Simulation summary

compound, system, functional, remark, gallium-69 contact hyperfine constant [MHz], axial hyperfine coupling constant b of ⁶⁹Ga (with A∥ = a + 2b) [MHz]
hexagonal GaN, "Beᵢ-Mn_Ga, charge +1, spin 5/2, about Cs symmetry, nucleus: Ga with 4 N at 1.91 to 1.97 Å, 3.21 Å from the atom with the most spin", DD-PBE0 on HSE06 geometries, the isotropic part lacks core polarization, 13.7, 0.95